Simulation summary

[PBE0-D3(BJ)] the gas-phase reaction La(iPr-fmd)3 → La(iPr-fmd)2 + iPr-fmd, iPr-fmd: N,N'-diisopropylformamidinato: La-N distance to the leaving ligand in the reactant = 2.512 Å, total Wiberg-Mayer bond order to the leaving ligand = 0.90, Bader charge on the leaving ligand in the reactant = -0.73 e, electronic dissociation energy to unrelaxed fragments = 494 kJ/mol
[PBE0-D3(BJ)] the gas-phase reaction LaCl3(NMe3) → LaCl3 + NMe3: La-N distance to the leaving ligand in the reactant = 2.572 Å, total Wiberg-Mayer bond order to the leaving ligand = 0.39, relaxed force constant of the bond that breaks = 83 N/m, Bader charge on the leaving ligand in the reactant = 0.10 e, electronic dissociation energy to unrelaxed fragments = 152 kJ/mol
[PBE0-D3(BJ)] the gas-phase reaction La(NH2)3 → La(NH2)2 + NH2: La-N distance to the leaving ligand in the reactant = 2.278 Å, total Wiberg-Mayer bond order to the leaving ligand = 1.04, relaxed force constant of the bond that breaks = 187 N/m, Bader charge on the leaving ligand in the reactant = -0.69 e, electronic dissociation energy to unrelaxed fragments = 394 kJ/mol
[PBE0-D3(BJ)] gas-phase reaction LaCl2(NiPr2) → LaCl2 + NiPr2: La-N distance to the leaving ligand in the reactant = 2.221 Å, total Wiberg-Mayer bond order to the leaving ligand = 1.04, relaxed force constant of the bond that breaks = 200 N/m, Bader charge on the leaving ligand in the reactant = -0.57 e, electronic dissociation energy to unrelaxed fragments = 386 kJ/mol